{"formula": "FeTi4S8", "sg": "C2/m", "case": "(20-1) surface, a half-occupied layer of Fe termination above 4 S", "xc": "r2SCAN", "E_surf [J m-2]": 0.37}
{"formula": "Ba3Sr4O7", "sg": "Immm", "case": "(001) surface, a half-occupied layer of BaO termination above SrO", "xc": "r2SCAN", "E_surf [J m-2]": 0.68}